Simulation summary

Compound, Space group, Theory, Density ρ [g/cm^3], Energy relative to competing phases [meV per atom], Cohesive energy [eV atom⁻¹], Electronic density of states at the Fermi level N(EF) [per eV per atom]
La4N39Ti26, C2/m, DFT-r2SCAN, 4.57, 38, 6.35, 0.15